hexagonal ScRh3B4 (P63/m), Y incorporated on the Sc sublattice, on 1 of 4 sublattice sites / MACE-MPA-0 (machine-learned potential) / substitution energy 0.73 eV
RbKNaSb (P-3m1), Bi substituting for Sb, 1 in 8 / AM05 (remark: doubtful: it includes the strain energy of another functional's geometry) / substitution energy 0.17 eV
monoclinic Ba3NF3 (P21/m), P incorporated on the N sublattice, on 1 of 4 sublattice sites / MS1 (remark: doubtful: it includes the strain energy of another functional's geometry) / substitution energy -0.77 eV
SrNiCuGa (R3m), Zn substituting for Cu, 1 in 8 / vdW-DF-cx (remark: doubtful: it includes the strain energy of another functional's geometry) / substitution energy -0.20 eV
hexagonal CoNi2InSb (P-6m2), Hg incorporated on the In sublattice, on 1 of 6 sublattice sites / PBEsol / substitution energy 0.90 eV
HfZrBi (Pnma), Mg substituting for Bi, 1 in 8 / HSE06 / substitution energy 2.13 eV
triclinic Ga7N2P3As2 (P1), S incorporated on the N sublattice (site 2 of 2), on 1 of 4 sublattice sites / r2SCAN+D3(BJ)-ATM (remark: doubtful) / substitution energy -0.63 eV
tetragonal TlS (I4/mcm), Cd incorporated on the Tl sublattice (4-fold site), on 1 of 16 sublattice sites / PBEsol / substitution energy -0.38 eV
Yb5Cu2Cd (Fmmm), Hf substituting for Yb (3-fold site), 1 in 20 / r2SCAN (remark: doubtful: it includes the strain energy of another functional's geometry) / substitution energy 1.54 eV
RuCu3Al6 (P3m1), In substituting for Al (site 1 of 6), 1 in 18 / LDA (remark: doubtful: it includes the strain energy of another functional's geometry) / substitution energy 0.67 eV
trigonal Zr2TiSn2Se10 (P3m1), Al incorporated on the Sn sublattice (site 1 of 2), on 1 of 6 sublattice sites / r2SCAN+D3(BJ) / substitution energy -0.49 eV
monoclinic Mg2Co2Ge (C2/m), As incorporated on the Ge sublattice, on 1 of 6 sublattice sites / PET-OMat-S (machine-learned potential) / substitution energy -0.08 eV
rhombohedral SrAu4CuGa2 (R-3m), Ag incorporated on the Cu sublattice, on 1 of 4 sublattice sites / r2SCAN / substitution energy 0.32 eV
orthorhombic TiAl2 (Cmmm), Co incorporated on the Al sublattice (site 3 of 3), on 1 of 24 sublattice sites / r2SCAN+rVV10 / substitution energy 0.84 eV
TiV5Sn2 (P-4m2), Ta substituting for Ti, 1 in 4 / HSE06 (remark: doubtful: the cells may differ in a second way, such as a distortion that only some of them made, so their differences needn't come from the stated change) / substitution energy 0.12 eV
trigonal Hf3Zr2Se7Te3 (P3m1), S incorporated on the Se sublattice (site 6 of 7), on 1 of 21 sublattice sites / MS-B86bl (remark: doubtful: it includes the strain energy of another functional's geometry) / substitution energy -0.32 eV